Formula & Space group & System & Method & Remark & Result \\
\hline
O_i in a-In-Ga-Zn-O (In:Ga:Zn = 2:1:2) & - & at a site where it rests at charge 0 as a peroxide ion, with O bonded to Zn at 1.99 Å, Zn at 2.05 Å, and O bonded to Ga at 2.10 Å, In at 2.24 Å, Zn at 2.25 Å & HISS & a learned potential made the glass; not checked against measurements, and a related check on crystals missed; one site in one model & (0/2-) transition level below the conduction band 1.27 eV; (0/2-) transition level above the valence band 1.87 eV \\
ferroelectric Pca2_1 Hf$_{0.5}$Zr$_{0.5}$O$_2$(001) film sandwiched between W(110) electrodes under short-circuit conditions & - & 8 cation planes thick, ordered alloy, bcc W strained to fit the film, abrupt single-domain model, polarization counted from cubic fluorite, with V in place of all the outermost cations and 1/2 O added for each outermost cation at its top interface & LDA on r²SCAN+rVV10 geometries & not checked against measurements; an energy is sensitive to spin & energy per unit area for upward polarization relative to downward -0.87 J/m2 \\
cubic Y$_2$O$_3$ & - & Ge–H defect pair ($\mathrm{Ge_{Y}}$–$\mathrm{H_{i}}$), charge 0, C1 symmetry, local vibrational mode: the highest of 3, mainly a stretch of O-H & r2SCAN meta-GGA & rough, as the stretch pulls hard on its neighbours & H→D isotope shift of the defect's harmonic vibrational frequency -801.3 1/cm; harmonic frequency ratio r = ω(H)/ω(D) for deuterium substitution of the defect's hydrogen 1.374; harmonic wavenumber shift Δν for ¹⁸O-for-¹⁶O substitution at one oxygen atom 1.00 Å from the defect's hydrogen -9.4 1/cm \\
2×1 reconstruction of the clean Si(001) surface & - & reaction AsH2C(CH3)3(g) → AsHC(CH3)3* + H* (dissociative adsorption) at neighbouring atoms of two dimers in one row (bare Si and bare Si), in-plane supercell area 2.36 nm² & transition-state theory on rev-vdW-DF2//r²SCAN+rVV10 & r2SCAN+rVV10 missed its lab check on barriers; the path was followed in a higher electronic state & log10(k/s⁻¹) from the adsorbed state at 400 °C 10.6; log10(k/s⁻¹) from the adsorbed state at 600 °C 11.2 \\
Rh(hfac)(CO)$_2$* → Rh(CF$_3$C(O)CC(CF$_3$)O)(CO)$_2$* + H* on Rh(211) at 5.6 CO per nm² precoverage & - & 1.78 nm² cell, hfac: hexafluoroacetylacetonate & RPBE//rev-vdW-DF2 & it binds differently on the clean surface & change in apparent activation energy relative to the clean surface, both measured from the gas phase 2.28 eV \\
wurtzite AlN & P63mc & Si on Al's site next to a vacancy of N, net spin 1 μB at charge +3 and 0 μB at charge +2, in a metastable form at charge +3 & HSE06 + one-dimensional multiphonon theory & one charge is never the lowest (negative U); the pair isn't bound at some charges; the repulsion is overstated; such values missed their lab check badly, and real capture can be far faster & direct multiphonon hole capture cross-section at 300 K, charge state +2 1.5e-23 cm²; direct multiphonon hole capture cross-section at 450 K, charge state +2 1.9e-22 cm²; C$_p$ (300 K, direct multiphonon capture, defect charge q = +2 before capture) 1.4e-16 cm³/s; apparent activation energy E$_σ$ for hole capture at charge +2, from the cross-section near 300 K 0.18 eV \\
β-Ga2O3 & C2/m & Tc on Ga's site, charge +1, spin 3/2, on the Ga site with 6 O at a mean 2.00 Å, about Cs symmetry, nucleus: Ga with 4 O at 1.82 to 1.86 Å, 3.38 Å from the atom with the most spin, mean of 2 alike, the lower in isotropic coupling's size of 2 such & r²SCAN on HSE06 geometries & the isotropic part lacks core polarization; in a test radical the isotropic part was over 25% off the all-electron value & ⁶⁹Ga isotropic hyperfine coupling 12.5 MHz; Ga-69 dipolar hyperfine constant A$_{dip}$ (A∥ = A$_{iso}$ + 2A_dip) 1.12 MHz \\
TaC & Fm-3m & Hf migration by the vacancy mechanism, on Ta's site, paired with a vacancy of Ta & r2SCAN meta-GGA & not checked against measurements & solute–vacancy binding energy (positive = attractive) -0.03 eV \\
Si–O bond-breaking reaction of the HF$_2$⁻ anion with the hafnium silicate cluster Si(OH)$_3$-OHf(OH)$_3$ in water & - & 3 additional explicit water molecules, 1 M etchant, associative mechanism & ωB97M-V/C-PCM//B3LYP-D4 & this method missed its lab check; the change with temperature is unreliable; the metal has fewer neighbors than in many solids, so may react far more easily than its film; the metal may hold too few waters; forms with a further bridge, which can be much lower, were left out & log₁₀(k$_{TST}$/s⁻¹) per bond (80 °C, [etchant] = 1 M) 3.8 \\
stibnite Sb$_2$S$_3$ & - & substitutional Ge impurity at the S site, 4c Wyckoff site, 3 Sb neighbors, mean distance 2.75 Å & r²SCAN+rVV10 & - & d$_{min}$(Ge–S), q = +4 2.36 angstrom; displacement of Ge from the lattice site in charge state +4 1.75 angstrom; d$_{min}$(Ge–S), q = +2 2.29 angstrom; displacement of Ge from the lattice site in charge state +2 1.91 angstrom; d$_{min}$(Ge–S), q = 0 2.42 angstrom; displacement of Ge from the lattice site in charge state 0 0.64 angstrom \\
CHCHCO adsorbate on Ir(100) & - & - & rev-vdW-DF2 & this method missed its lab check & ΔE$_{form}$ with CH$_4$, H$_2$O and H$_2$ gases as the energy reference 2.79 eV \\
amorphous Ga-Zn oxide (Ga:Zn = 2:1) & - & O atom (bonded to 2 Ga and 2 Zn; 3.18 Å from the defect) at an O vacancy holding one H (charge -1; as H on metal; the missing O was bonded to 2 Ga and 2 Zn; nearest metals Ga at 1.8 Å, Zn at 2.1 Å, Zn at 2.1 Å, Ga at 2.4 Å and Ga at 3.3 Å) & HSE06 on r²SCAN geometries & such values missed their lab check; a learned potential made the glass; metals trap two of the electrons; includes a lasting rearrangement of the glass & ¹⁷O quadrupolar coupling constant C_Q 2.36 MHz \\